{"compound": "MgZnSe2", "space_group": "P3m1", "method": "GGA-PBE", "theoretical bandgap energy [eV]": 1.57}
{"compound": "C2SiZr(10-10) surface", "space_group": "P6_3mc", "system": "film 14.3 angstroms in thickness", "method": "HSE06@PBE", "theoretical bandgap energy [eV]": 0.70}